DFT results

formula	symmetry	case	method	remark	result
the Pd adatom on Si-terminated MnP-type PdSi(100)	-	ideal cut	r2SCAN + transition-state theory with r2SCAN vibrations	this method missed its lab check on pure metals' adatoms; its lowest form is Pd on Si's site plus Si adatom; a lower path may exist; a lower form of the defect may exist; may not be converged with the cell's size; another, rearranged cut of this plane is lower; this ideal face wouldn't be stable in equilibrium	log10 of the single-defect diffusivity transverse to [010] in cm² s⁻¹ at 300 °C -7.1; log₁₀ δD (surface mass transport, cm³/s, 100 °C, across [010], stoichiometric) -24.0; log₁₀ δD (surface mass transport, cm³/s, 300 °C, across [010], stoichiometric) -19.3; log₁₀ δD (surface mass transport, cm³/s, 400 °C, across [010], stoichiometric) -18.0
adatom of silicon on the Si-terminated (101) facet of the C11b phase of MoSi2	-	ideal cut, lowest-energy termination	r2SCAN + transition-state theory with r2SCAN vibrations	this method missed its lab check on pure metals' adatoms; this ideal face wouldn't be stable in equilibrium	log10 of the defect diffusion coefficient along [010] in cm²/s at 300 °C -5.3
tetragonal WSi2 (tungsten silicide)	I4/mmm	tungsten interstitial	PBEsol + transition-state theory with r2SCAN vibrations	the same calculation in r2SCAN missed its lab check on diffusion in compounds; its lowest form is W on Si's site plus Si interstitial; a lower path may exist	log10 D_d ∥ c (defect diffusivity in cm²/s, T = 300 °C) -24.4
Si adatom on Ni/Si-terminated δ-Ni2Si(101)	-	ideal cut, lowest-energy termination	r2SCAN + transition-state theory with r2SCAN vibrations	this method missed its lab check on pure metals' adatoms	log10 of the defect diffusion coefficient along [010] in cm²/s at 300 °C -9.3; log₁₀ δD (surface mass transport, cm³/s, 100 °C, along [010], stoichiometric) -25.0; log₁₀ δD (surface mass transport, cm³/s, 300 °C, along [010], stoichiometric) -20.1; log₁₀ δD (surface mass transport, cm³/s, 400 °C, along [010], stoichiometric) -18.7